Calculations on the (210) surface plane of NbTc₂Ge [Fm3̄m, cubic] with DFT (r2SCAN) yield a specific surface energy of 2.52 J/m^2.

Calculations on MgHf₆TiCo₆NiSb₈ [R3m, rhombohedral] (temperature: 300) with Boltzmann equation in PET-MAD, on a structure that the potential relaxed and DFT didn't yield a coherence fraction κC/κL at 300 K (MLIP, BTE) of 5.53 %, a four-phonon scattering fraction for heat-carrying phonons at 300 K (BTE, MLIP) of 4.7 %, a cutoff MFP giving half of the total lattice thermal conductivity at 300 K by the BTE with a machine-learned force field of 37.8 nm, a κ_lat (a axis, 300 K, MLIP-BTE) of 6.35 W m⁻¹ K⁻¹, a BTE-calculated LTC along the b axis at 300 K using a machine-learning force field (MLFF) of 6.35 W m⁻¹ K⁻¹ and a c-axis lattice thermal conductivity at 300 K from the Boltzmann transport equation with a machine-learned potential of 1.83 W m⁻¹ K⁻¹.